crystal & case & method & remark & C-H distance in the transition state (breaking bond) [Å] & magnitude of the transition state's imaginary frequency (rigid slab) [cm-1] & net Bader charge on the adsorbate in the transition state [e] & zero-point correction to the forward barrier [eV] \\
\hline
reaction Ru(hfac)2(CO)2* → Ru(CF3C(O)CC(CF3)O)(hfac)(CO)2* + H* on Ru(0001) precovered with 0.6 hfac per nm² & 1.59 nm² cell, hfac: hexafluoroacetylacetonate & rev-vdW-DF2 & - & 1.71 & 929 & -1.89 & -0.18 \\
CH$_3$CHCH$_2$* dissociation to CH$_3$CHCH* + H* at the (100) surface of iridium & - & rev-vdW-DF2 & - & 1.50 & 749 & -0.08 & -0.13 \\
the reaction tmm* → CH2C(CH)CH2* + H* on Al/Ru-terminated RuAl(110) & tmm: trimethylenemethane & rev-vdW-DF2 & - & 1.59 & 807 & -0.97 & -0.18 \\
H elimination from adsorbed Co(CH$_2$CHCH$_2$)(CO)$_3$ to adsorbed Co(CH$_2$CHCH)(CO)$_3$ on Si-terminated CoSi$_2$(111) already carrying 8.1 H/nm² & 1.49 nm² cell & rev-vdW-DF2 & the layer has a lower arrangement that the search missed; the barrier may be far too high, as the path may not begin at the reactant's lowest pose & 1.57 & 777 & -1.15 & -0.13 \\
CH$_3$CH* → CH$_3$C* + H* on θ-CuAl$_2$(101) (Al/Cu-terminated) & - & rev-vdW-DF2 & - & 1.74 & 959 & -1.52 & -0.12 \\
splitting of surface-bound CH$_3$OH into surface-bound CH$_2$OH and H on the molybdenum (110) surface already carrying 2.3 ethylcyclopentadienyl ligands per square nanometer & 1.75 nm² cell & rev-vdW-DF2 & - & 1.45 & 1080 & -0.45 & -0.18 \\
cyclo[C(O)CHCH$_2$CHCHCHCHCH]* + * → cyclo[C(O)CCH$_2$CHCHCHCHCH]* + H* over Rh(100) & - & rev-vdW-DF2 & - & 1.63 & 792 & -0.69 & -0.22 \\
Zr(CH$_3$)$_2$* → Zr(CH$_2$)(CH$_3$)* + H* on Si-terminated ZrSi$_2$(021) (c < a < b) & - & rev-vdW-DF2 & - & 1.61 & 1080 & -0.13 & -0.13 \\
reaction ScCp3* → Sc(cyclo[CCHCHCHCH])Cp2* + H* on Al/Sc-terminated Al3Sc(111) precovered with 2.5 CH3CH(CH2)CH3 per nm² & 2.03 nm² cell & rev-vdW-DF2 & - & 1.66 & 602 & -1.09 & -0.19 \\
the reaction CH3CH2CH* → CH3CH2C* + H* on Al-terminated Ni2Al3(10-11) & - & rev-vdW-DF2 & - & 1.61 & 1044 & -2.11 & -0.15 \\
the reaction CH2CHCHCH2* → CH2CHCHCH* + H* on Si-terminated hexagonal MoSi2(10-11) & - & rev-vdW-DF2 & - & 1.61 & 964 & -2.19 & -0.20 \\
CH$_3$C(CH$_3$)CH$_3$* dissociation to CH$_3$C(CH$_2$)CH$_3$* + H* on the HfN(100) surface exposing both Hf and N & - & rev-vdW-DF2 & - & 1.79 & 697 & -0.69 & -0.15 \\
reaction Mo(C6H6)2* → Mo(cyclo[CCHCHCHCHCH])(C6H6)* + H* on Si-terminated Mo5Si3(110) & - & rev-vdW-DF2 & - & 1.62 & 951 & -0.20 & -0.20 \\
the reaction Ni(CH2CHCH2)(Cp)* → Ni(CH2CHCH)(Cp)* + H* on Ni/Si-terminated NiSi(111) precovered with 7.8 Ni per nm² & 1.16 nm² cell & rev-vdW-DF2 & the barrier may be far too high, as the path may not begin at the reactant's lowest pose & 1.70 & 908 & -0.52 & -0.08 \\